rutile-type WO₂, (001) face, d_slab = 5.3 Å; DFT (PBEsol); avg. NN distance rNN: 1.906 Å; z_max − z_min of the slab's atomic positions: 3.897 Å; minimum interatomic distance: 1.887 Å
Hf₄TiSe₁₀ [#12], freestanding sheet, 1 monolayer; r2SCAN+D3(BJ); avg. NN distance rNN: 2.629 Å; out-of-plane distance between the outermost atoms: 3.159 Å; lattice constant a: 3.722 Å; b-axis lattice constant: 32.13 Å
TiSi [Cmmm], (010) surface, 8.3 Å film; DFT (PBEsol); avg. NN distance rNN: 2.623 Å; z_max − z_min of the slab's atomic positions: 6.139 Å; minimum interatomic distance: 2.622 Å
K₂PbSiTe₄ [#12], (010) face, d_slab = 6.3 Å; DFT (PBE); avg. NN distance rNN: 2.899 Å; z_max − z_min of the slab's atomic positions: 5.301 Å; minimum interatomic distance: 2.482 Å
InGaAs₂, thin film exposing the (100) face, ~12 Å slab cut parallel to {11-20} of the hexagonal parent structure, with P occupying the outermost As sites; DFT (PBEsol); avg. NN distance rNN: 2.453 Å; out-of-plane distance between the outermost atoms: 10.82 Å; separation between a replacement atom and the closest atom in the rest of the thin film: 2.303 Å
ZrTiN₂ [#123], (110) face, d_slab = 11.1 Å; DFT (PBE); avg. NN distance rNN: 2.166 Å; z_max − z_min of the slab's atomic positions: 9.038 Å; minimum interatomic distance: 2.052 Å
defect stannite ZnGa₂S₄, (101) face, d_slab = 4.6 Å; DFT (PBEsol); avg. NN distance rNN: 2.186 Å; z_max − z_min of the slab's atomic positions: 3.739 Å; minimum interatomic distance: 2.133 Å
Bi₂InSbS₂Te₄ [#6], freestanding sheet, thickness of 3 layers; PBE+D3(BJ); avg. NN distance rNN: 2.879 Å; out-of-plane distance between the outermost atoms: 26.18 Å; mean spacing of neighbouring layers: 9.663 Å
B2 FeCo [Pm-3m], (110) surface, 12.1 Å film; DFT (PBE); avg. NN distance rNN: 2.432 Å; z_max − z_min of the slab's atomic positions: 10.14 Å; minimum interatomic distance: 2.363 Å
B2 NiAl [#221], (110) face, d_slab = 10.1 Å; DFT (PBEsol); avg. NN distance rNN: 2.441 Å; z_max − z_min of the slab's atomic positions: 8.245 Å; minimum interatomic distance: 2.393 Å
rock-salt SnTe, (110) face, d_slab = 11.3 Å; DFT (PBE); avg. NN distance rNN: 3.087 Å; z_max − z_min of the slab's atomic positions: 8.924 Å; minimum interatomic distance: 3.038 Å
ScInN₂ [#59], (010) face, d_slab = 6.8 Å; DFT-LDA; avg. NN distance rNN: 2.215 Å; z_max − z_min of the slab's atomic positions: 4.557 Å; minimum interatomic distance: 2.163 Å
Mg₂CdHgTe₄ [#8], (010) face, d_slab = 4.7 Å; DFT (PBE); avg. NN distance rNN: 2.763 Å; z_max − z_min of the slab's atomic positions: 2.936 Å; minimum interatomic distance: 2.740 Å
CoCu [C2/m], (100) surface, 16.4 Å film; DFT (PBE); avg. NN distance rNN: 2.439 Å; z_max − z_min of the slab's atomic positions: 14.53 Å; minimum interatomic distance: 2.379 Å
VSe₂ [#164], freestanding sheet, thickness of 3 layers; PBE+D3(BJ) (remark: not the ground state); avg. NN distance rNN: 2.473 Å; out-of-plane distance between the outermost atoms: 15.17 Å; mean spacing of neighbouring layers: 5.996 Å
TiNbRu₂ [#123], (110) face, d_slab = 4.3 Å; DFT (PBEsol); avg. NN distance rNN: 2.545 Å; z_max − z_min of the slab's atomic positions: 2.226 Å; minimum interatomic distance: 2.536 Å